crystal, symmetry, case, theory, remark, result, experimental value
Sr2Mo2NO5, No. 123, -, MACE-MPA-0 (machine-learned potential), -, softest optical mode frequency at q = 0 (negative if unstable) 52.13 cm^-1, -
CsRbH2Cl4, No. 97, at 1 GPa, BEEF-vdW, doubtful, harmonic average of the effective mass of holes over crystal directions 1.548 m_0, -
Ga7NP3As3, No. 160, -, r2SCAN, -, cell volume per atom 20.0 Å^3/atom, -
V3Mo2Cr4, No. 164, at 20 GPa, r2SCAN, -, calculated energy gap 0.00 eV, -
magnesium chloride, -, "2D sheet, biaxially strained in plane by -0.5%", HSE06, -, ⟨d_NN⟩ 2.498 angstrom; height difference Δz between the highest and lowest atoms 2.733 angstrom; minimum first-shell distance around Cl 2.498 angstrom; longest center-to-vertex distance in the Cl coordination polyhedron 2.498 angstrom, -
InAl3P2SbAs, Cm, -2% biaxial strain in the (100) plane, optB86b-vdW, -, calculated energy gap 0.88 eV, -
LaCuZn2Si, No. 44, -, r2SCAN, -, cell volume per atom 18.2 Å^3/atom, -
Al4CO4, Cmc21, +6.75% shear strain between [010] and [100], HSE06, -, photon energy at which the absorption coefficient reaches 10 μm⁻¹ 6.296 eV; reflectance at 589 nm 7.275 %; RI at 589 nm 1.739; optical constant k at λ = 589 nm 0.000; RI at 193 nm 2.114; optical constant k at λ = 193 nm 0.172, "unstrained Al4CO4 (orthorhombic): refractive index = 2.01 (at 589 nm, greatest principal value)"
W2CrSe4Te2, No. 156, under biaxial strain of +0.75% in the (0001) plane, r2SCAN+rVV10, -, perpendicular strain ε_⊥ along the (0001) normal -0.265 %, -
FePt5, P4/mmm, -, BEEF-vdW, doubtful, spin-orbit-induced magnetic anisotropy energy (positive for an easy axis) 0.366 meV atom⁻¹; magnetocrystalline anisotropy energy per unit volume (positive values favor an easy axis) 3.812 MJ/m³, -
Bi2Sb4SeTe8, No. 8, under biaxial strain of +3.6% in the (001) plane, r2SCAN+D3(BJ), -, calculated energy gap 0.27 eV, -
Zn3HgS4, No. 25, -, PET-OMat-S (machine-learned potential), -, formation energy per atom -0.63 eV/atom, -
Mg3Cu4Sn, No. 139, in the Mg3Cu4Al lattice, r2SCAN, -, calculated energy gap 0.00 eV, -
BaFeSb2O6, No. 146, -, HSE12s, -, maximum local spin moment 3.696 μB, -
C4H6N2Te2Pb, No. 59, at 1 GPa, GW (G0W0@HSE06), -, calculated E_g (direct) 3.403 eV, -
Mn5CoNi, No. 160, -, r2SCAN+rVV10, -, cell volume per atom 10.3 Å^3/atom, -
TiIr, P4/mmm, +1.6% uniaxial strain along [110], LDA, -, DOS within ~0.2 eV of E_F 1.018 states/eV per atom; Fermi-surface average of v_F 4.156 10⁵ m/s; strain energy 2.522 meV atom⁻¹; tension-positive uniaxial stress 3.308 GPa, -
calcium metatantalate, No. 123, -, r2SCAN0, -, calculated E_g (direct) 5.338 eV, -
ScGaInAlN4, No. 6, -, HSE06, -, cell volume per atom 12.8 Å^3/atom, -
AuZnI3, No. 12, -, evGW0@r2SCAN, doubtful: the cell's symmetry or starting geometry may have kept it from a lower structure, calculated energy gap 2.15 eV, -
Nb5Pt3, No. 115, -, r2SCAN, -, cell volume per atom 16.9 Å^3/atom, -
Cu3AgCd2Si2S8, No. 5, -, PBEsol, -, cell volume per atom 19.3 Å^3/atom, -
calcium squarate, No. 141, -, B1WC, -, calculated E_g (direct) 5.436 eV, -
HfZrPdS6, No. 1, under biaxial strain of -1% in the (010) plane, HSE06+D3, -, cell volume per atom 20.9 Å^3/atom, -